ωB97X-D3(BJ) gives the pre-reactive complex for gas-phase ligand exchange between HfH2(CH3O)2 and BH3 to form HfH3(CH3O) and BH2OCH3 (multiplicity: singlet) a MBO of the extra H–B bond between the two reactants of 0.74 and a Hirshfeld fragment charge (first reactant) of 0.19 e.